Calculated properties

## FeMgLiH7 (Pmn21), compare: mixture
DFT-PBEsol results
band gap in PBEsol: 1.98 eV

## Ni5CaSi3 (Cmcm), compare: mixture
DFT-PBEsol results
band gap in PBEsol: 0.00 eV